| formula | space group | case | functional | result |
|---|---|---|---|---|
| Sn3SSeTe | P3m1 | on the lattice of Pb3SSeTe | r2SCAN meta-GGA | average nearest-neighbor distance ⟨d_NN⟩ 2.930 Å; average Sn-site bond length (6 nearest neighbors) 3.129 Å |
| enargite Cu₃AsS₄ | - | +0.5% equibiaxial strain in (001) | DFT (PBE) | longest As–X distance (X = first-shell neighbor) 2.311 Å; out-of-plane strain normal to (001) -0.353 % |